DFT results

PET-MAD-S 1.6 (machine-learned potential) gives Li2SrGeS4 in I-42m an E_f of -1.47 eV/atom. HSE gives Zn2CdHgS3Se in No. 38 (remark: without LO-TO splitting) a highest phonon wavenumber at q = 0 (without LO–TO splitting) of 302 cm⁻¹. PET-OMAD-S (machine-learned potential) predicts that Hf3GeO8 in No. 47 has a minimum optical phonon frequency ω_min at the Γ point (imaginary modes negative) of 52.62 cm⁻¹. HSE gives ZrTa2C3 in No. 71 a theoretical VBM–CBM gap of 0.00 eV. r²SCAN gives Ba2LiO2Br in No. 166 (in the unit cell of Sr2LiO2Br) (remark: without LO-TO splitting) a highest phonon wavenumber at q = 0 (without LO–TO splitting) of 993 cm⁻¹. r²SCAN gives LiZn2GaAl in F222 (remark: doubtful: the k-mesh, or the interpolation on it, may be too coarse) a cell length a of 5.414 Å and a unit-cell edge length b of 5.376 Å. r²SCAN predicts that LaTeF in P-6m2 (remark: without LO-TO splitting) has a highest phonon wavenumber at q = 0 (without LO–TO splitting) of 254 cm⁻¹. PET-OMat-S (machine-learned potential) predicts that KAgC2 in No. 123 has a V/N of 25.2 Å^3/atom.